compound & space group & system & functional & strain energy per atom [meV/atom] & average in-plane normal stress (+ tensile, − compressive) [GPa] \\
\hline
monoclinic GeSi2N4 & P21/m & +3% biaxial strain parallel to (001) & PET-OMat-S (machine-learned potential) & 24.42 & 11.07 \\